With LAK on r²SCAN geometries, we obtain for a Ga atom (bonded to 4 O at 1.81 to 1.86 Å) (the 2nd highest in coupling of 3 such) in low-density amorphous InGaZnO<sub>4</sub> (5.53 g/cm³) (defect-free, quenched sample 1) (remark: such values missed their lab check; a learned potential made the glass) a quadrupole coupling C_Q of ⁷¹Ga of 12.6 MHz.